DFT results

Task: estimate the r2SCAN+D3(BJ)-ATM result for Ba2V3O9 in P21, No. 4.
Answer: largest local magnetic moment (spin contribution) 0.768 μB

Task: estimate the r2SCAN result for an isolated sheet of CuSO4.
Answer: largest local magnetic moment (spin contribution) 0.669 μB